gaseous SF, name: sulfur monofluoride by ωB97M-V//ωB97X-D3(BJ) → cation energy change on optimisation from the neutral molecule's geometry -0.16 eV, negative-ion energy change on relaxing from the neutral's geometry -0.18 eV
gaseous SiHClI2, name: chlorodiiodosilane by ωB97M-V//ωB97X-D3(BJ) → E(cation, rearranged minimum) − E(cation, neutral geometry) -0.48 eV